## gallium arsenide (110)/beryllium telluride (110) heterostructure
r²SCAN+rVV10 with HSE06 band edges results
Ev(GaAs) - Ev(BeTe): 0.344 eV
Ec(GaAs) - Ec(BeTe): -0.733 eV

## iridium triarsenide (100)/aluminum antimonide (100) heterostructure, fit 2
r²SCAN+rVV10 with HSE06 band edges results
Ev(IrAs₃) - Ev(AlSb): 0.783 eV
Ec(IrAs₃) - Ec(AlSb): -0.0424 eV

## hexagonal cadmium sulfide (112̄0)/AgCd₂GaS₄(100) heterostructure, fit 2
r²SCAN+rVV10 with HSE06 band edges results
Ev(CdS) - Ev(AgCd₂GaS₄): -0.192 eV
Ec(CdS) - Ec(AgCd₂GaS₄): -0.227 eV

## cadmium germanium arsenide (101)/magnesium fluoride (110) heterostructure
r²SCAN+rVV10 with HSE06 band edges results
Ev(CdGeAs₂) - Ev(MgF₂): 6.45 eV
Ec(CdGeAs₂) - Ec(MgF₂): -2.72 eV

## strontium disulfide (001)/barium hexafluoronickelate(IV) (112̄0) heterostructure
r²SCAN+rVV10 with HSE06 band edges results
Ev(SrS₂) - Ev(BaNiF₆): 3.55 eV
Ec(SrS₂) - Ec(BaNiF₆): 1.94 eV

## Sr₂ZnN₂(001)/strontium titanate (100) heterostructure, fit 3
r²SCAN+rVV10 with HSE06 band edges results
Ev(Sr₂ZnN₂) - Ev(SrTiO₃): 0.976 eV
Ec(Sr₂ZnN₂) - Ec(SrTiO₃): -0.739 eV

## bismuth dioxide (001)/monoclinic bismuth vanadate (110) heterostructure, fit 2
r²SCAN+rVV10 with HSE06 band edges results
Ev(BiO₂) - Ev(BiVO₄): -0.481 eV
Ec(BiO₂) - Ec(BiVO₄): -1.31 eV

## arsenic triselenide (010)/tungsten diselenide (0001) heterostructure
r²SCAN+rVV10 with HSE06 band edges results
Ev(As₂Se₃) - Ev(WSe₂): -0.483 eV
Ec(As₂Se₃) - Ec(WSe₂): 0.0660 eV

## La₃TaO₇(001)/lanthanum hafnate (110) heterostructure
r²SCAN+rVV10 with HSE06 band edges results
Ev(La₃TaO₇) - Ev(La₂Hf₂O₇): 0.488 eV
Ec(La₃TaO₇) - Ec(La₂Hf₂O₇): -0.488 eV

## P21/c As2Se3(010) on Fm-3m SrS(100)
r²SCAN+rVV10 with HSE06 band edges results
Ev(As₂Se₃) - Ev(SrS): -0.0732 eV
Ec(As₂Se₃) - Ec(SrS): -1.52 eV

## zinc selenide (110)/cubic strontium zirconate (100) heterostructure, fit 3
r²SCAN+rVV10 with HSE06 band edges results
Ev(ZnSe) - Ev(SrZrO₃): 1.91 eV
Ec(ZnSe) - Ec(SrZrO₃): -0.597 eV

## K₂MgH₄(001)/germanium(100) heterostructure
r²SCAN+rVV10 with HSE06 band edges results
Ev(K₂MgH₄) - Ev(Ge): -3.60 eV
Ec(K₂MgH₄) - Ec(Ge): 0.329 eV

## R-3m CaCN2(01-12) on Fm-3m PbS(110)
r²SCAN+rVV10 with HSE06 band edges results
Ev(CaCN₂) - Ev(PbS): -1.30 eV
Ec(CaCN₂) - Ec(PbS): 3.11 eV

## aluminum arsenide (100)/zinc indium telluride (100) heterostructure
r²SCAN+rVV10 with HSE06 band edges results
Ev(AlAs) - Ev(ZnIn₂Te₄): -0.208 eV
Ec(AlAs) - Ec(ZnIn₂Te₄): 0.326 eV

## BiGaO₃(001)/magnesium sulfide (100) heterostructure
r²SCAN+rVV10 with HSE06 band edges results
Ev(BiGaO₃) - Ev(MgS): -1.00 eV
Ec(BiGaO₃) - Ec(MgS): -1.90 eV

## RbLuSe₂(0001)/copper indium diselenide (110) heterostructure, fit 2
r²SCAN+rVV10 with HSE06 band edges results
Ev(RbLuSe₂) - Ev(CuInSe₂): 1.12 eV
Ec(RbLuSe₂) - Ec(CuInSe₂): 3.03 eV

## potassium cuprate(III) (010)/barium stannate (100) heterostructure
r²SCAN+rVV10 with HSE06 band edges results
Ev(KCuO₂) - Ev(BaSnO₃): -0.475 eV
Ec(KCuO₂) - Ec(BaSnO₃): -0.116 eV

## Na₃OCl(110)/copper indium sulfide (110) heterostructure
r²SCAN+rVV10 with HSE06 band edges results
Ev(Na₃OCl) - Ev(CuInS₂): -0.788 eV
Ec(Na₃OCl) - Ec(CuInS₂): 1.68 eV

## I-42d CuAlTe2(110) on P63/mmc WSe2(0001)
r²SCAN+rVV10 with HSE06 band edges results
Ev(CuAlTe₂) - Ev(WSe₂): -0.240 eV
Ec(CuAlTe₂) - Ec(WSe₂): 0.456 eV

## BiGaO₃(001)/aluminum niobate (201̄) heterostructure
r²SCAN+rVV10 with HSE06 band edges results
Ev(BiGaO₃) - Ev(AlNbO₄): 0.00981 eV
Ec(BiGaO₃) - Ec(AlNbO₄): -2.16 eV

## beryllium oxide (112̄0)/RbHoSe₂(101̄4) heterostructure
r²SCAN+rVV10 with HSE06 band edges results
remark: 4f levels left out
Ev(BeO) - Ev(RbHoSe₂): -3.28 eV
Ec(BeO) - Ec(RbHoSe₂): 3.75 eV

## indium(I) bromide (010)/tetragonal barium titanate (100) heterostructure, fit 2
r²SCAN+rVV10 with HSE06 band edges results
Ev(InBr) - Ev(BaTiO₃): 2.76 eV
Ec(InBr) - Ec(BaTiO₃): 0.783 eV

## P63mc InN(11-20) on I-42d CuInS2(101)
r²SCAN+rVV10 with HSE06 band edges results
Ev(InN) - Ev(CuInS₂): -0.492 eV
Ec(InN) - Ec(CuInS₂): -0.996 eV

## Immm Na2PtO2(011) on Imma Zn2SnO4(101) [spinel (111)]
r²SCAN+rVV10 with HSE06 band edges results
Ev(Na₂PtO₂) - Ev(Zn₂SnO₄): 1.61 eV
Ec(Na₂PtO₂) - Ec(Zn₂SnO₄): 1.98 eV

## P63/mmc BaNiO3(10-10) on P42/mnm MgF2(101)
r²SCAN+rVV10 with HSE06 band edges results
Ev(BaNiO₃) - Ev(MgF₂): 3.72 eV
Ec(BaNiO₃) - Ec(MgF₂): -2.71 eV

## R-3m NaHF2(01-12) on P63mc CdSe(11-20)
r²SCAN+rVV10 with HSE06 band edges results
Ev(NaHF₂) - Ev(CdSe): -4.42 eV
Ec(NaHF₂) - Ec(CdSe): 3.53 eV

## KErS₂(0001)/molybdenum diselenide (0001) heterostructure, fit 2
r²SCAN+rVV10 with HSE06 band edges results
remark: 4f levels left out
Ev(KErS₂) - Ev(MoSe₂): 0.734 eV
Ec(KErS₂) - Ec(MoSe₂): 2.53 eV

## calcium iodide (0001)/hexagonal boron nitride (0001) heterostructure
r²SCAN+rVV10 with HSE06 band edges results
Ev(CaI₂) - Ev(BN): -0.111 eV
Ec(CaI₂) - Ec(BN): -1.35 eV

## Pnma SrCaGe(001) on R-3c Al2O3(0001)
r²SCAN+rVV10 with HSE06 band edges results
Ev(SrCaGe) - Ev(Al₂O₃): 6.23 eV
Ec(SrCaGe) - Ec(Al₂O₃): -1.11 eV

## lanthanum oxyfluoride (100)/trigonal silica(011̄1) heterostructure
r²SCAN+rVV10 with HSE06 band edges results
Ev(LaOF) - Ev(SiO₂): 1.57 eV
Ec(LaOF) - Ec(SiO₂): 0.102 eV

## P2/c ScNbO4(010) on R-3c Al2O3(01-12)
r²SCAN+rVV10 with HSE06 band edges results
Ev(ScNbO₄) - Ev(Al₂O₃): -0.464 eV
Ec(ScNbO₄) - Ec(Al₂O₃): -3.52 eV

## barium carbonate (100)/zinc metatitanate (0001) heterostructure
r²SCAN+rVV10 with HSE06 band edges results
Ev(BaCO₃) - Ev(ZnTiO₃): 0.397 eV
Ec(BaCO₃) - Ec(ZnTiO₃): 1.90 eV